Rh_Ti defect 0.4 Å beneath the Si/Ti-terminated (210) surface of TiSi, axes b < c < a by rev-vdW-DF2 (remark: this method missed its lab check on pure metals) → E_sub (Rh replacing Ti, solid Rh and Ti as references) -0.06 eV, solute segregation energy (zero at the corresponding site 5.1 Å deep, negative where this site is more stable) -1.28 eV
one indium atom replacing a host atom 1.7 Å beneath the (100) face of ferromagnetic nickel by rev-vdW-DF2 (remark: this method missed its lab check on pure metals) → E_f(In_Ni) vs. InH3(g) − 3/2 H2(g) and FM solid Ni -1.75 eV, solute segregation energy (zero at the corresponding site 5.2 Å deep, negative where this site is more stable) 0.09 eV
H_Cu defect 5.4 Å below the Cu(100) surface, H sits at the side of the vacancy, whose formation is included by BEEF-vdW on rescaled rev-vdW-DF2 geometries (remark: the same calculation in rev-vdW-DF2 missed its lab check on pure metals) → substitutional energy of H in place of Cu (H from ½ H2 gas, Cu to bulk Cu) 1.37 eV
Sb in place of one Mo atom 1.2 Å below the Si-terminated hexagonal MoSi2(10-11) surface, Sb relaxes off the site by rev-vdW-DF2 (remark: this method missed its lab check on pure metals; metastable, as the impurity lies lower away from the site) → substitutional impurity formation energy (μ_Sb set by gaseous SbH3 minus 3/2 H2, μ_Mo by bulk solid Mo) 0.05 eV, solute segregation energy (zero at the corresponding site 4.6 Å deep, negative where this site is more stable) -4.21 eV
Rh in place of one Al atom in the top plane of the Al/Rh-terminated RhAl(110) surface by rev-vdW-DF2 (remark: this method missed its lab check on pure metals) → E_sub (Rh replacing Al, solid Rh and Al as references) 2.63 eV, solute segregation energy (zero at the corresponding site 4.3 Å deep, negative where this site is more stable) -0.46 eV
substitutional La on the Ta site in amorphous Ir45Ta55, mean over sites by PBEsol on r2SCAN geometries (remark: not checked against measurements; a learned potential made the glass; only 2 sites gave a value) → substitution energy with bulk La and bulk Ta as reference states 2.83 eV
Ni_Mo defect 5.2 Å below the Mo(111) surface by RPBE on rescaled rev-vdW-DF2 geometries (remark: the same calculation in rev-vdW-DF2 missed its lab check on pure metals) → Ni-for-Mo replacement energy (reference states: ferromagnetic solid for Ni, elemental solid for Mo) 0.99 eV
substitutional Rh on one Si site 2.7 Å below the Si-terminated IrSi(011) surface, axes b < a < c by RPBE on rescaled rev-vdW-DF2 geometries (remark: the same calculation in rev-vdW-DF2 missed its lab check on pure metals; a whole plane shifted sideways, so it may depend on the slab's size) → E_sub (Rh replacing Si, solid Rh and Si as references) 3.20 eV
substitutional Rh at the Ti site 2.8 Å below the Si/Ti-terminated C54-TiSi2(131) surface, axes a < b < c by rev-vdW-DF2 (remark: this method missed its lab check on pure metals) → E_sub (Rh replacing Ti, solid Rh and Ti as references) 0.63 eV, solute segregation energy (zero at the corresponding site 4.6 Å deep, negative where this site is more stable) 0.23 eV
S in place of one Si atom 3.3 Å below the Ni/Si-terminated NiSi(010) surface, axes b < a < c by rev-vdW-DF2 (remark: this method missed its lab check on pure metals) → substitution energy of S for Si (S referenced to gas-phase H2S minus H2, Si to solid Si) 0.85 eV, solute segregation energy (zero at the corresponding site 5.0 Å deep, negative where this site is more stable) 0.03 eV
Cu in place of one N atom 4.8 Å below the N-terminated ε-TaN(10-11) surface by r2SCAN+rVV10 on rescaled rev-vdW-DF2 geometries (remark: the same calculation in rev-vdW-DF2 missed its lab check on pure metals) → E_f(Cu_N) with μ_Cu from bulk Cu and μ_N = E(NH3, g) − 3/2 E(H2) 6.99 eV
substitutional Ag on one Al site 5.7 Å below the Al-terminated NiAl(100) surface by RPBE on rescaled rev-vdW-DF2 geometries (remark: the same calculation in rev-vdW-DF2 missed its lab check on pure metals; the clean slab may be magnetic) → E_sub (Ag replacing Al, solid Ag and Al as references) 1.74 eV
Ta in place of one Si atom in the top plane of the Co/Si-terminated CoSi2(110) surface by rev-vdW-DF2 (remark: this method missed its lab check on pure metals) → E_sub (Ta replacing Si, solid Ta and Si as references) 1.07 eV, solute segregation energy (zero at the corresponding site 3.8 Å deep, negative where this site is more stable) 0.57 eV
P_Ru defect 4.4 Å below the Ru(10-11) surface by RPBE on rescaled rev-vdW-DF2 geometries (remark: the same calculation in rev-vdW-DF2 missed its lab check on pure metals) → substitutional impurity formation energy (μ_P set by gaseous PH3 minus 3/2 H2, μ_Ru by bulk solid Ru) 0.65 eV
Pd substituting for one Co atom at a depth of 0.1 Å in Co/Si-terminated CoSi(100) by r2SCAN+rVV10 on rescaled rev-vdW-DF2 geometries (remark: the same calculation in rev-vdW-DF2 missed its lab check on pure metals; the slab may have a lower magnetic state; the clean slab may be magnetic) → substitution energy of Pd for Co relative to solid Pd and ferromagnetic bulk Co -0.76 eV
one scandium atom replacing a host atom 4.0 Å beneath the (0001) face of ferromagnetic cobalt by BEEF-vdW on rescaled rev-vdW-DF2 geometries (remark: the same calculation in rev-vdW-DF2 missed its lab check on pure metals) → substitution energy of Sc for Co relative to solid Sc and ferromagnetic bulk Co 0.13 eV